First-principles data

With HSE06 hybrid DFT, we obtain for vacant O site near the boundary between non-crystalline HfO2 and non-crystalline InGa3Zn2O8 (in the amorphous HfO2, 2.0 Å away from interface 1) (remark: one site in one model; shallow levels aren't counted; includes a wider rearrangement of the stack; a lower structure may be missing) an equilibrium charge state over the entire bandgap of amorphous InGa3Zn2O8 of 2 e.